Computed values

HISS run on •Si≡C3 center with H added close to the SiO₂/4H-SiC{0001} interface, 0.8 Å from the SiO₂/4H-SiC(0001) Si-face interface (interface 1), on the 4H-SiC side (remark: one site in one model; shallow levels aren't counted; a lower structure may be missing) finished: stable charge across the gap of 4H-SiC = 0.00 e